DFT results

When the (100) surface of Ba3Sr in C2/m (6.1 Å film) is calculated with PBEsol, the surface energy is 0.3 J/m2. When the (110) Sc2HfPd3Ge3 surface in #38 (7.3 Å film) is calculated with optPBE-vdW (remark: doubtful: it includes the strain energy of another functional's geometry), the surface energy is 1.8 J/m2. We ran LDA on the (110) ordered Sr2.5Ca0.5Zn2 surface in #123 (10.9 Å film) and found that its surface energy is 0.8 J/m2. We ran vdW-DF on the (001) LaPd2Au surface in #51 (13.7 Å film) (remark: doubtful: it includes the strain energy of another functional's geometry) and found that its surface energy is 1.1 J/m2. We ran PBEsol+SOC on the (100) CoPdSi surface in #129 (3.5 Å film) (remark: doubtful: it includes the strain energy of another functional's geometry) and found that its surface energy is 2.2 J/m2. We ran PET-OMat-S (machine-learned potential) on the (11-20) B2PSb surface in #160 (5.2 Å film) and found that its surface energy is 1.1 J/m2. We ran LDA on the (110) surface of InGaNAs in Pmc21 (16.4 Å film) (remark: doubtful: it includes the strain energy of another functional's geometry) and found that its surface energy is 0.8 J/m2. When the (110) ordered Hf0.8Ti0.2Zn surface in #123 (4.6 Å film) is calculated with PBEsol, the surface energy is 2.0 J/m2. When the (010) K2AgAuS2 surface in #12 (9.5 Å film) is calculated with PET-MAD-S 1.6 (machine-learned potential), the surface energy is 0.2 J/m2. We ran MACE-MPA-0 (machine-learned potential) on the (010) Sc2NiAs surface in #38 (9.1 Å film) and found that its surface energy is 1.4 J/m2. When the (110) HfZrMoZn surface in #99 (7.1 Å film) is calculated with PBEsol, the surface energy is 2.0 J/m2. When the (001) surface of rutile-type PdF2 in P42/mnm (6.9 Å film) is calculated with WC (remark: doubtful: it includes the strain energy of another functional's geometry), the surface energy is 0.7 J/m2. When the (11-20) face of tungsten dinitride (WN2) in #181 (12.6 Å film) is calculated with MACE-MPA-0 (machine-learned potential), the surface energy is 2.1 J/m2. We ran PBEsol on the (100) face of rubidium calcium chloride (RbCaCl3) in #140 (11.0 Å film) and found that its surface energy is 0.3 J/m2. We ran PBEsol on the (11-20) TiHf2NbC4 surface in #160 (8.0 Å film) and found that its surface energy is 3.7 J/m2. We ran r2SCAN+rVV10 on the (11-20) surface of SrGeF6 in R-3m (10.7 Å film) (remark: doubtful: it includes the strain energy of another functional's geometry) and found that its surface energy is 0.4 J/m2. When the (100) surface of BaAg2In2 in P4/nmm (4.8 Å film) is calculated with PBEsol (remark: doubtful: the cells may differ in a second way, such as a distortion that only some of them made, so their differences needn't come from the stated change), the surface energy is 0.7 J/m2. When the (110) surface of Ti5Mn4Co in P4/mmm (8.3 Å film) is calculated with r2SCAN (remark: doubtful), the surface energy is 2.0 J/m2. We ran LDA on the (100) Al5NP3As surface in #44 (5.6 Å film) (remark: doubtful: it includes the strain energy of another functional's geometry) and found that its surface energy is 1.2 J/m2. When the (11-20) Ti6GaN surface in #148 (11.5 Å film) is calculated with HSE06 (remark: doubtful: it includes the strain energy of another functional's geometry), the surface energy is 2.4 J/m2. When the (001) Ru2Si surface in #12 (21.7 Å film) is calculated with HSE12s (remark: doubtful: it includes the strain energy of another functional's geometry), the surface energy is 2.4 J/m2. We ran PBEsol on the (100) tetragonal CePdAl3 surface (10.6 Å film) and found that its surface energy is 1.5 J/m2. When the (11-20) PdNiF6 surface in #148 (4.9 Å film) is calculated with r2SCAN, the surface energy is 0.7 J/m2. When the (11-20) surface of HfTiV2N4 in R3m (7.5 Å film) is calculated with PBEsol, the surface energy is 2.5 J/m2. We ran PBEsol on the (100) ScTiTaO6 surface in #102 (4.7 Å film) and found that its surface energy is 1.0 J/m2. We ran r2SCAN+rVV10 on the (100) Y2Sc2AlN5 surface in #12 (14.1 Å film) and found that its surface energy is 3.3 J/m2. When the (10-10) Ti3Mo3Al2 surface in #155 (10.2 Å film) is calculated with r2SCAN, the surface energy is 2.3 J/m2. When the (010) surface of Ir5Rh4 in Immm (8.1 Å film) is calculated with SevenNet-l3i5 (machine-learned potential), the surface energy is 2.3 J/m2. We ran HSE06 on the (110) BaSrMgIn surface in #216 (11.7 Å film) (remark: doubtful: it includes the strain energy of another functional's geometry) and found that its surface energy is 0.4 J/m2. We ran PBEsol on the (100) UCoAs2 surface in #129 (7.8 Å film) and found that its surface energy is 1.4 J/m2. We ran PBEsol on the (11-20) surface of YScCS in P63mc (5.3 Å film) and found that its surface energy is 1.8 J/m2. When the (110) NaPoSe2 surface in #141 (8.4 Å film) is calculated with AM05 (remark: doubtful: it includes the strain energy of another functional's geometry), the surface energy is 0.3 J/m2.